Calculated properties

Calculations on TiNb<sub>2</sub>Te<sub>6</sub> in C2/m with r²SCAN+rVV10 yield a minimum titanium–tellurium bond distance d<sub>min</sub> of 2.75 Å and a minimum niobium–tellurium bond distance d<sub>min</sub> of 2.76 Å. With r2SCAN, we obtain for VPd<sub>3</sub>Au<sub>12</sub> in P4/mmm a distance between nearest gold atoms of 2.87 Å, a minimum palladium–gold bond distance d<sub>min</sub> of 2.87 Å and a minimum vanadium–gold bond distance d<sub>min</sub> of 2.87 Å.